DFT results

KSnBi (P6_3mc, #186) | LDA | volume 35.6 Å3/atom
Ga5PAs2Sb2 (I-4m2) | PBEsol | volume 24.4 Å3/atom